Simulation summary

| Crystal | Space group | Method | Energy of mixing from TaPd2Au and TaNi2Au in the I4/mmm structure [meV/atom] |
|---|---|---|---|
| orthorhombic TaNiPdAu | F222 | RPA@r²SCAN | 22.54 |